{"formula": "Ruddlesden-Popper Sr2TiO4", "sg": "I4/mmm", "case": "+3.6% shear strain between [110] and [001]", "xc": "r2SCAN+D3(BJ)-ATM", "computed lowest direct bandgap [eV]": 2.538}
{"formula": "AlAsIn3P3", "sg": "Amm2, No. 38", "xc": "DFT-PBEsol", "computed lowest direct bandgap [eV]": 0.868}
{"formula": "Mg3O5Sr2", "sg": "Immm, No. 71", "case": "+1.6% uniaxial strain parallel to [001]", "xc": "HISS", "computed lowest direct bandgap [eV]": 4.220, "E_strained − E_unstrained [meV/atom]": 2.003, "uniaxial stress σ (positive in tension) [GPa]": 3.102}
{"formula": "InO", "sg": "I4/mmm, No. 139", "case": "pressurized to 4 GPa", "xc": "hybrid DFT (HSE06)", "computed lowest direct bandgap [eV]": 1.936}
{"formula": "S3TeZn4", "sg": "Pm, No. 6", "xc": "OFR2", "remark": "doubtful: the cells may differ in a second way, such as a distortion that only some of them made, so their differences needn't come from the stated change", "computed lowest direct bandgap [eV]": 1.186}
{"formula": "Pb6STe5", "sg": "P-3m1, No. 164", "xc": "HISS+SOC", "computed lowest direct bandgap [eV]": 0.240}
{"formula": "I2Lu2Pb", "sg": "R-3m, No. 166", "case": "biaxially strained by -2.25% in the (0001) plane, cell otherwise fixed", "xc": "HSE06+D3(BJ)", "remark": "doubtful: the gap is so narrow that the bands may be crossed or inverted", "computed lowest direct bandgap [eV]": 0.827}
{"formula": "Y2CN2O2", "sg": "P-3m1", "xc": "DFT (r2SCAN)", "computed lowest direct bandgap [eV]": 4.392}
{"formula": "OSr", "sg": "P6_3/mmc, No. 194", "case": "initially P63/mmc", "xc": "hybrid DFT (HSE06)", "computed lowest direct bandgap [eV]": 4.009, "lab value": "OSr (NaCl structure, Fm-3m): smallest direct gap 5.79 eV (2 K, at X)"}
{"formula": "Cd3Hg3S2Se4", "sg": "P3m1, No. 156", "xc": "hybrid DFT (HSE06)", "computed lowest direct bandgap [eV]": 0.615, "mh* (harmonic average over directions) [m_e]": 0.188}
{"formula": "GaAl3As2Sb2", "sg": "P3m1", "case": "+2.25% shear strain between [0001] and [11-20]", "xc": "hybrid DFT (HSE06)", "computed lowest direct bandgap [eV]": 0.411, "E_strained − E_unstrained [meV/atom]": 1.263, "σ_shear [GPa]": 0.690}
{"formula": "Li4S4Ti", "sg": "I-42m, No. 121", "xc": "HSE12s", "computed lowest direct bandgap [eV]": 4.053}